DFT results

Calculations on the gas-phase reaction CF2Cl2 → CFCl2 + F with ωB97M-V//PBE0-D3(BJ) yield a bond dissociation enthalpy at 298 K of 481.3 kJ mol⁻¹, a Gibbs free energy of reaction at 298 K and 1 bar of 435 kJ mol⁻¹, a Gibbs free energy of reaction at 500 K and 1 bar of 403 kJ mol⁻¹ and a Gibbs free energy of reaction at 700 K and 1 bar of 371 kJ mol⁻¹.

Calculations on the gas-phase reaction BF3(C2H4) → BF3 + C2H4 with PBE0-D3(BJ) (remark: this method missed its lab check; a ligand is only loosely held) yield a bond dissociation enthalpy at 298 K of 10.0 kJ mol⁻¹ and an entropy of reaction at 298 K and 1 bar of 100 J/(mol K).